DFT results

With r2SCAN meta-GGA, we obtain for CaCu2P2 (I4/mmm) a net moment of 0.00 μB per atom. Calculations on K3Au4Zn5 (P-3m1) (wavelength: 633, thickness: 10) with r²SCAN+rVV10, for the best-conducting or the mean polarisation yield an energy of the lowest plasmon for the best-conducting or the mean polarisation of 7.36 eV. Calculations on Be(N3)Br (C2/c) with r²SCAN+rVV10 (remark: without LO-TO splitting) yield a top optical phonon of 2392 cm⁻¹. With a learned potential, harmonic, on a structure that the potential relaxed and DFT didn't, we obtain for TlAgTiTe3 (P21/m) a lowest optical phonon at Γ (negative if imaginary) by a learned potential of 30 cm⁻¹, a highest phonon at Γ without the LO shift by a learned potential of 254 cm⁻¹, a lowest phonon among the waves that double the cell (negative if imaginary) by a learned potential of 21 cm⁻¹, a most imaginary phonon (negative, or 0 if there is none) by a learned potential of 0 cm⁻¹, a top of the phonon spectrum by a learned potential of 259 cm⁻¹ and a mean phonon frequency by a learned potential of 106 cm⁻¹. With r2SCAN meta-GGA, we obtain for MgVFe4Si2 (P4/mmm) a volume of 11.0 Å³ per atom. Calculations on AgWO3(OH)·H2O (P21) with r2SCAN meta-GGA yield an energy of formation of -1.41 eV per atom. Calculations on RhCd2 (P4/mmm) with r2SCAN meta-GGA yield a volume of 20.7 Å³ per atom. With a learned potential, harmonic, on a structure that the potential relaxed and DFT didn't, we obtain for ZrSeO3F2 (Pnma) a lowest optical phonon at Γ (negative if imaginary) by a learned potential of 34 cm⁻¹, a highest phonon at Γ without the LO shift by a learned potential of 943 cm⁻¹, a lowest phonon among the waves that double the cell (negative if imaginary) by a learned potential of 27 cm⁻¹, a top of the phonon spectrum by a learned potential of 975 cm⁻¹, a ratio of the lowest phonon gap's upper edge to its lower (1 if there is no gap) by a learned potential of 1.24 and a zero-point energy by a learned potential of 66.3 meV per atom.